Computed values

DFT-PBEsol predicts that SrIr3B2 (P6/mmm) has a B0 of 237 GPa.

DFT (r2SCAN) predicts that monoclinic Li₂Ba₂ZrSe₄S (Cm) has a mh* (harmonic average over directions) of 0.600 m₀, a highest Γ-point phonon frequency of the simulation cell of 410.4 cm-1 and an excess enthalpy over a mechanical mixture of C2/m Li₂Ba₂ZrS₅ and C2/m Li₂Ba₂ZrSe₅ of 8.202 meV per atom.

hybrid DFT (HSE06) gives orthorhombic CsPSSe₂ (Immm) a lowest Γ-point phonon frequency excluding acoustic modes (imaginary reported as negative) of 28.96 cm-1.

DFT-PBEsol gives monoclinic Ag₂Te₂S (C2/m) a lowest Γ-point phonon frequency excluding acoustic modes (imaginary reported as negative) of 27.97 cm-1.

DFT-PBEsol gives double perovskite barium indium tantalate a ΔHf of -2.77 eV/atom.

DFT-PBEsol gives orthorhombic VRuCuAu (Pmmm) a near-Fermi-level density of states (DOS, window half-width ≈ 0.2 eV) of 0.645 states/eV per atom, a spin polarization near the Fermi level of 41.64 %, a G_VRH of 82.02 GPa, a Young's modulus E in the Hill approximation of 218.9 GPa, a largest local spin magnetic moment μ_spin of 0.985 Bohr magnetons and a Voigt-Reuss-Hill Poisson ratio ν_VRH of 0.334.

DFT (r2SCAN) gives monoclinic Li₃POSe₃ (Cm) a mh* (harmonic average over directions) of 1.055 m₀.

SOGGA11 predicts that V6InSb (Pm-3) has a near-Fermi-level density of states (DOS, window half-width ≈ 0.2 eV) of 1.653 states/eV per atom.